DFT results

Formula & System & Functional & Remark & Centroid of the third-lowest spin-majority Zr d resonance in the CB relative to E$_{VBM}$ [eV] & Bottom of the third-lowest majority-spin Zr d level in the conduction band (above the valence band edge) [eV] & Top of the third-lowest majority-spin Zr d level in the conduction band (above the valence band edge) [eV] & Third-lowest majority-spin Zr-d level occupancy in the conduction band [%] & Share on Zr of the third-lowest majority-spin Zr d level in the conduction band [%] \\
\hline
GaN:Zr (P63mc, [Zr] = 2.7×10²¹ cm⁻³, 6.25% of Ga sites) & regularly spaced neutral dopants, constrained to the pristine r2SCAN cell, no SO coupling & LAK on r2SCAN geometries & not checked against measurements; dopant states pin the Fermi level, so the carrier count is an estimate & 5.01 & 4.16 & 5.89 & 2 & 47 \\